DFT results

V3MoO6 (R3, no. 146) by r2SCANh => largest atomic moment 1.55 μB, magnetisation 0.00 T, lead of parallel spins over the best other order -93 meV per magnetic atom
Zr3Te2S4 (C2/m, no. 12) by the study of doping limits (r2SCAN+rVV10, against HSE06's band edges) => n-type doping limit below the conduction-band bottom -1.12 eV
NaHg2O2I (P6222, no. 180) by r2SCAN with spin-orbit coupling => band gap with spin-orbit coupling in r2SCAN 1.67 eV
U2GaAl3 (R-3m) by r2SCAN meta-GGA => largest atomic moment 2.12 μB, magnetisation 0.00 T, size of the spin polarisation at Fermi level 0.00 %, lead of parallel spins over the best other order -19 meV per magnetic atom